Simulation summary

amorphous InGaZnO4 of low density (5.24 g/cm³), O atom (neighbours Zn at 1.95 Å (which has 4 O), Zn at 1.97 Å (4 O), In at 2.12 Å (6 O), In at 2.37 Å (6 O); 2.49 Å from the defect) at interstitial H (charge 0; as H on metal; nearest metals Zn at 1.8 Å, In at 2.4 Å, Zn at 2.6 Å, In at 2.7 Å and Zn at 2.8 Å) / LAK on r2SCAN geometries (remark: a learned potential made the glass; the structure isn't a minimum in HSE06; this form is never the stable one in HSE06) / isotropic ¹⁷O hyperfine coupling -37.1 MHz / principal ¹⁷O hyperfine value (smallest in size) -19.7 MHz / principal ¹⁷O hyperfine value (middle in size) -20.0 MHz / principal ¹⁷O hyperfine value (largest in size) -71.7 MHz